orthorhombic Mg5 Sc1 (Cmmm, #65); DFT-r2SCAN; permittivity at 633 nm (ε1): -15; permittivity at 633 nm (ε2): 21
Ag4InF8 (R-3m); DFT-r2SCAN; spin polarisation of current: -100 %
monoclinic P2 Rb4 Se9 (C2/c, #15); r2SCAN+rVV10; mean Bader charge (Rb): 0.82 e; mean Bader charge (P): 0.52 e; mean Bader charge (Se): -0.48 e
C16H11N5S2 (P-1); r2SCAN+rVV10; electron density of states mass: 5.1 m_e; effective density of conduction states at 300 K: 2.9e+20 per cm³; distance to the next conduction band: 0.02 eV; hole mass: 15 m_e; hole density of states mass: 10 m_e; effective density of valence states at 300 K: 8.5e+20 per cm³
C22H18CuN2O18Yb2 (P-1); r2SCAN+rVV10 shifted to the HSE06 gap; onset of direct absorption at 1 per μm: 3.90 eV; calculated onset above band gap: 0.01 eV; onset of direct absorption at 10 per μm: 3.90 eV; direct absorption at 589 nm: 0.00 per μm; efficiency of an ideal solar cell 0.5 μm thick by direct absorption: 0.1 %
orthorhombic Ge2 Rh1 Ti3 (Immm, #71); DFT-r2SCAN; interband ε2 (3 eV): 12; interband ε2 (5 eV): 12
tetragonal Os1 Ta5 Tc4 (P4/mmm, #123); DFT-r2SCAN; unscreened plasma energy of free electrons: 4.47 eV; least unscreened plasma energy over polarisations: 3.71 eV; lowest plasmon: 15.91 eV; sunlight absorbed by an opaque piece: 44 %; daylight through a 10 nm film: 9 %; width of hyperbolic range: 0.00 eV
hexagonal Fr1 Po2 Y1 (P6_3/mmc, #194); r2SCAN shifted to the HSE06 gap+SOC; refractive index at long wavelengths: 2.80; electronic permittivity: 7.86; refractive index at 589 nm: 3.40; birefringence at long wavelengths: 0.103; birefringence at 589 nm: 0.670; onset of direct absorption at 1 per μm: 1.37 eV
Zr6In2S (Fm-3m); DFT-r2SCAN; field gradient Vzz (Zr): -11.3 ×10²¹ V/m²; field gradient's asymmetry (Zr): 0.00; quadrupole coupling size (Zr): 48.3 MHz; highest NQR line (Zr): 14.5 MHz; field gradient Vzz (In): 0.00 ×10²¹ V/m²; field gradient Vzz (S): 0.00 ×10²¹ V/m²
monoclinic Sn2 Sr1 Zn2 (P2_1/m, #11); DFT-r2SCAN; states at Fermi level with spin-orbit coupling: 0.18 per eV per atom
orthorhombic La5 Rh1 Sn2 (Pbam, #55); DFT-r2SCAN; mean interband ε2 from 800 to 2500 nm: 28
monoclinic Ag5 F12 Sc2 (C2/m, #12); DFT-HSE06; calculated least direct gap: 1.70 eV
monoclinic Ga1 Se2 Te1 Y4 (P2/m, #10); r2SCAN+rVV10; interband ε2 (3 eV): 5.4; interband ε2 (5 eV): 7.7
hexagonal Mg1 Sb2 Zr6 (P-62m, #189); DFT-r2SCAN; states at the Fermi level per eV per atom of its element (Zr 4d): 0.85; states at the Fermi level per eV per atom of its element (Sb 5s): 0.003; states at the Fermi level per eV per atom of its element (Sb 5p): 0.059
monoclinic Cl7 Fe2 Li2 (C2/m, #12); r2SCAN+U+rVV10; formation energy: -1.3 eV per atom
C14H10O4 (P2/c); r2SCAN+rVV10 shifted to the HSE06 gap; refractive index at long wavelengths: 1.84; electronic permittivity: 3.37; refractive index at 589 nm: 1.90; birefringence at long wavelengths: 0.418; birefringence at 589 nm: 0.480; Abbe number: 17
triclinic C12H12O3 (P-1, #2); r2SCAN+rVV10; hole mass (at 15° from the normal to the ab plane): 3.2 m_e; hole mass (at 8° from b): 6.9 m_e; hole mass (at 14° from a): 13 m_e
orthorhombic Au1 Ir1 Se3 Sn1 (Cmcm, #63); DFT-r2SCAN; band centre from the Fermi level (filled shells, Ir 5d): -2.90 eV; electrons per atom (filled shells, Se 4p): 4.4; band centre from the Fermi level (filled shells, Se 4p): -3.75 eV
orthorhombic Ge3 La3 Pt2 (Cmcm, #63); DFT-r2SCAN; reflectance (450 nm): 40 %; reflectance (550 nm): 43 %; reflectance (633 nm): 46 %; reflectance (650 nm): 46 %
orthorhombic Cs2 Cu1 Se4 V1 (Fddd, #70); r2SCAN+rVV10; electrons per atom (filled shells, Se 4p): 4.8; band centre from the valence band top (filled shells, Se 4p): -2.30 eV
rhombohedral Bi1 Ca2 O6 Sb1 (R3, #146); DFT-r2SCAN; electrons per atom (filled shells, Bi 6s): 1.8; band centre from the valence band top (filled shells, Bi 6s): -8.18 eV; electrons per atom (filled shells, Bi 6p): 1.3; band centre from the valence band top (filled shells, Bi 6p): -4.02 eV; electrons per atom (filled shells, Sb 5s): 0.7; band centre from the valence band top (filled shells, Sb 5s): -7.97 eV
MgRh4Zn5 (C2/m); DFT-r2SCAN; interband ε2 (3 eV): 9.4; interband ε2 (5 eV): 9.4
tetragonal Fe1 Ni1 Te2 (P-4m2, #115); r2SCAN+rVV10; mean Bader charge (Ni): -0.03 e; mean Bader charge (Fe): 0.59 e; mean Bader charge (Te): -0.28 e
cubic Cu2 Hf1 Sc1 (Fm-3m, #225); DFT-r2SCAN; reflectance (450 nm): 33 %; reflectance (550 nm): 43 %; reflectance (633 nm): 44 %; reflectance (650 nm): 47 %